Simulation summary

formula & space group & method & result \\
\hline
Cu3PSe4 & Pmn2_1 & r2SCAN meta-GGA & ΔH_f -0.2 eV per atom \\
B2AsSb & R3m & revPBE0 & calculated minimum direct band gap 2.617 eV \\